Computed values

Rb2InBr3 (space group C2/c) by r2SCAN+rVV10 -> density-of-states mass of conduction electrons 1.6 m0, electron effective density of states (Nc) at room temperature 4.9e+19 cm^-3, energy separation to the next conduction band 0.06 eV, mh 1.2 m0, density of states effective mass of holes 6.0 m0, NV (300 K) 3.7e+20 cm^-3
Cu2O(SeO4) (space group C2/c) by DFT (r2SCAN) -> density-of-states mass of conduction electrons 1.7 m0, electron effective density of states (Nc) at room temperature 5.6e+19 cm^-3, energy separation to the next conduction band of the same spin 0.36 eV, mh 3.3 m0, density of states effective mass of holes 3.4 m0, NV (300 K) 1.6e+20 cm^-3
TiCu₂Li₂S₄ (space group I-42m) by DFT (r2SCAN) -> density-of-states mass of conduction electrons 2.7 m0, electron effective density of states (Nc) at room temperature 1.1e+20 cm^-3, energy separation to the next conduction band 0.09 eV, mh 1.1 m0, density of states effective mass of holes 3.0 m0, NV (300 K) 1.3e+20 cm^-3
BaCu₂(PO₄)₂·H₂O (space group P2₁2₁2₁) by DFT (r2SCAN) -> density-of-states mass of conduction electrons 8.8 m0, electron effective density of states (Nc) at room temperature 6.5e+20 cm^-3, energy separation to the next conduction band of the same spin 0.00 eV, mh 42 m0, density of states effective mass of holes 13 m0, NV (300 K) 1.1e+21 cm^-3
PuCaLiO₅ (space group C2/c) by DFT (r2SCAN) -> density-of-states mass of conduction electrons 7.8 m0, electron effective density of states (Nc) at room temperature 5.4e+20 cm^-3, energy separation to the next conduction band of the same spin 0.04 eV, mh 3.3 m0, density of states effective mass of holes 3.6 m0, NV (300 K) 1.7e+20 cm^-3
NpAgY₂O₈ (space group C2/m) by DFT (r2SCAN) (remark: Its Ag is formally divalent, but has no moment here. Opposed spins weren't tried, and may lie lower and have a far wider gap, so this state and its values may be false) -> density-of-states mass of conduction electrons 29 m0, electron effective density of states (Nc) at room temperature 3.9e+21 cm^-3, energy separation to the next conduction band 0.00 eV, mh 3.5 m0, density of states effective mass of holes 4.2 m0, NV (300 K) 2.2e+20 cm^-3
C7H13InO2 (space group P-1) by r2SCAN+rVV10 -> density-of-states mass of conduction electrons 5.6 m0, electron effective density of states (Nc) at room temperature 3.3e+20 cm^-3, energy separation to the next conduction band 0.18 eV, mh 2.9 m0, density of states effective mass of holes 3.1 m0, NV (300 K) 1.4e+20 cm^-3
Al₆YSi₁₈O₂N₃₀ (space group P1) by DFT (r2SCAN) -> density-of-states mass of conduction electrons 9.8 m0, electron effective density of states (Nc) at room temperature 7.7e+20 cm^-3, energy separation to the next conduction band of the same spin 3.68 eV, mh 4.1 m0, density of states effective mass of holes 3.6 m0, NV (300 K) 1.7e+20 cm^-3
PdZnO₃ (space group R-3) by DFT (r2SCAN) -> density-of-states mass of conduction electrons 5.2 m0, electron effective density of states (Nc) at room temperature 3e+20 cm^-3, energy separation to the next conduction band 0.41 eV, mh 2.0 m0, density of states effective mass of holes 6.1 m0, NV (300 K) 3.7e+20 cm^-3
AsPoBr (space group P3m1) by r2SCAN+rVV10 -> density-of-states mass of conduction electrons 0.18 m0, electron effective density of states (Nc) at room temperature 1.9e+18 cm^-3, energy separation to the next conduction band 0.92 eV, mh 0.24 m0, density of states effective mass of holes 0.43 m0, NV (300 K) 7.2e+18 cm^-3
PbY2CdO6 (space group R3) by DFT (r2SCAN) -> density-of-states mass of conduction electrons 0.47 m0, electron effective density of states (Nc) at room temperature 8.2e+18 cm^-3, energy separation to the next conduction band 3.42 eV, mh 4.4 m0, density of states effective mass of holes 8.6 m0, NV (300 K) 6.4e+20 cm^-3
PuLu₂O₆ (space group Immm) by DFT (r2SCAN) -> density-of-states mass of conduction electrons 9.1 m0, electron effective density of states (Nc) at room temperature 6.9e+20 cm^-3, energy separation to the next conduction band of the same spin 0.40 eV, mh 1.5 m0, density of states effective mass of holes 2.4 m0, NV (300 K) 9.5e+19 cm^-3
LaAsOSe₂ (space group P4/nmm) by r2SCAN+rVV10 -> density-of-states mass of conduction electrons 3.0 m0, electron effective density of states (Nc) at room temperature 1.3e+20 cm^-3, energy separation to the next conduction band 0.00 eV, mh 0.094 m0, density of states effective mass of holes 0.68 m0, NV (300 K) 1.4e+19 cm^-3
C9H12Cl2N4 (space group P-1) by r2SCAN+rVV10 -> density-of-states mass of conduction electrons 9.9 m0, electron effective density of states (Nc) at room temperature 7.8e+20 cm^-3, energy separation to the next conduction band 0.14 eV, mh 5.1 m0, density of states effective mass of holes 8.6 m0, NV (300 K) 6.3e+20 cm^-3
ZrNpSr₂S₆ (space group P2₁/c) by r2SCAN+rVV10 -> density-of-states mass of conduction electrons 9.8 m0, electron effective density of states (Nc) at room temperature 7.7e+20 cm^-3, energy separation to the next conduction band of the same spin 0.00 eV, mh 3.0 m0, density of states effective mass of holes 3.1 m0, NV (300 K) 1.4e+20 cm^-3
Rb2PuCl5 (space group Pnma) by r2SCAN+rVV10 -> density-of-states mass of conduction electrons 8.9 m0, electron effective density of states (Nc) at room temperature 6.7e+20 cm^-3, energy separation to the next conduction band of the same spin 0.00 eV, ΔE from CBM to opposite-spin CBM 1.62 eV, density of states effective mass of holes 24 m0, NV (300 K) 2.9e+21 cm^-3